Formula & Space group & System & Theory & Remark & Result \\
\hline
shorted Hf$_{0.5}$Zr$_{0.5}$O$_2$-based FeCAP (Pca21 phase, (111) orientation) with Ir(111) electrodes & - & 6 cation planes thick, ordered alloy, fcc Ir strained to fit the film, abrupt single-domain model, polarization counted from cubic fluorite, with 1/2 O removed for each outermost cation at its top interface, polarized away from the top interface & r2SCAN+rVV10 & not checked against measurements & n-type Schottky barrier shift at the top interface with respect to the stoichiometric case -0.15 eV \\
zinc-blende GaP & F-43m & Cr on Ga's site, charge -2, spin 5/2, about Td symmetry, nucleus: Ga with 4 P at 2.35 to 2.36 Å, 7.72 Å from the atom with the most spin, mean of 12 alike & HSE06 & the isotropic part lacks core polarization & isotropic hf interaction constant a of ⁶⁹Ga 2.77 MHz; ⁶⁹Ga anisotropic hyperfine parameter b (A∥ = a + 2b) 0.10 MHz \\